HSE gives monoclinic Sc$_4$PAsBiSb (P2/m, No. 10) a theoretical band gap of 0.00 eV.